m-HfO2, interstitial silver atom (Ag_i), charge +3, atom: Hf with 7 O at 2.02 to 2.25 Å and 1 Ag at 2.63 Å, 2.6 Å from the defect | PBEsol ΔSCF on r2SCAN geometries (remark: such values missed their lab check, which had only other elements; the frozen core may make Hf's shifts 10 to 20% too large) | Hf 4f XPS chemical shift relative to the defect-free host 0.68 eV
interface model of monoclinic HfO2(001) on a-SiO2, Hf atom (bonded to 8 O at 2.02 to 2.52 Å; 2.3 Å from the defect's centre; 1.1 Å into the monoclinic HfO2 from the interface) at an O vacancy (charge +2; 1.8 Å into the monoclinic HfO2 from the interface) in a stack | PBEsol ΔSCF on HSE06 geometries (remark: atoms' shifts narrowly missed their lab check; one small model of the interface; atoms move off their sites; the frozen core made Hf's shifts 21% too large in test molecules) | defect-induced shift in the Hf 4f binding energy of the same atom 1.20 eV | initial-state contribution to the Hf 4f core-level shift relative to the same atom without the defect 1.25 eV | Hf 4f ΔBE, final-state part (with defect minus without, same atom) -0.05 eV